Simulation summary

Ag₃Al₂InSe₆ (I4̄2d) / MACE-MPA-0 (machine-learned potential) / G_VRH: 14.73 GPa / E_VRH: 40.02 GPa / energy per atom referenced to the I4̄ atomic arrangement: 0.290 meV/atom / Poisson's ratio (Voigt–Reuss–Hill average): 0.359 / speed of sound (longitudinal, polycrystalline): 3.647 km/s / S-wave velocity of the polycrystalline material: 1.712 km/s